DFT results

When the recoil ejection of Si(CH3)3 from the surface of α-cristobalite SiO2(101) with 2.4 OSiMe3 and 2.4 OH per nm² (kick along the outward normal to the group Si(CH3)3 as a whole, which has 1 Si-O bond to the surface and whose Si lies 2.25 Å below the highest atom, 1.63 nm² cell at 0 K) is calculated with r2SCAN, the bond length d_Si–O to the substrate before the impulse is 1.66 Å, the mean r(Si-C) in the group before the kick is 1.86 Å, the mean r(C-H) in the group before the kick is 1.09 Å, the total QTAIM charge of the group prior to recoil is 0.87 e, the atoms-in-molecules (AIM) charge on the kicked Si before the impulse is 2.89 e and the mean Bader charge on the bonded O neighbors before the kick is -1.64 e.